Computed values

- orthorhombic HgNO3I (Pnma), nanosheet, 1L: r2SCAN+D3(BJ) (remark: doubtful) directionally averaged hole effective mass (harmonic mean) 2.298 m_e
- tetragonal CdPb4S5 (I4): TM directionally averaged hole effective mass (harmonic mean) 0.403 m_e
- tetragonal SnLu2Te (I-42d): r²SCAN directionally averaged hole effective mass (harmonic mean) 0.541 m_e
- K2In2AsP (P-1): HSE directionally averaged hole effective mass (harmonic mean) 0.775 m_e, formation energy referenced to the C2/m phases of KInP and KInAs 1.169 meV atom⁻¹